Simulation summary

[PET-MAD-S 1.6 (machine-learned potential)] w-BN: lowest zone-center optical phonon frequency (negative if imaginary) = 462.7 cm⁻¹
[PBEsol] FeS2 (space group Pnnm), on the lattice of FeSe2: lowest zone-center optical phonon frequency (negative if imaginary) = 160.3 cm⁻¹
[MACE-MPA-0 (machine-learned potential)] hcp Cd (space group P63/mmc): lowest zone-center optical phonon frequency (negative if imaginary) = 29.78 cm⁻¹
[SevenNet-0 (machine-learned potential)] WMo3C4 (space group Pmm2): lowest zone-center optical phonon frequency (negative if imaginary) = 88.20 cm⁻¹